Computed values

With B2GP-PLYP-D3(BJ)//ωB97X-D3(BJ), we obtain for the NbF⁻ + Cl dissociation channel of electron attachment to an isolated NbFCl molecule (remark: not checked against measurements; a ground state's spin is unsure) a reaction threshold energy from thermochemistry at 0 K of 4.34 eV. With PBE0-D3(BJ)//ωB97X-D3(BJ), we obtain for the gas-phase dissociative ionization e⁻ + AsCl2(OtBu) → AsCl(OtBu) + Cl⁺ + 2 e⁻ (remark: not checked against measurements) a reaction threshold energy from thermochemistry at 0 K of 16.28 eV.